Calculated properties

PET-OMat-S (machine-learned potential) predicts that MgPbGeSnSe4 (Imma, no. 74) (remark: doubtful: the cell and its end members may not have kept one structure) has an energy relative to the composition-weighted average of MgPb2SnSe4 and MgGe2SnSe4 in their Cmmm forms of 19.84 meV/atom.
WC predicts that neutral In_i in InAl7N8 (Cm, no. 8) (32-atom host supercell) has a calculated largest eigenvalue gap in the neighborhood of the Fermi level of 1.509 eV and a calculated electronic gap between occupied and empty levels of 0.000 eV.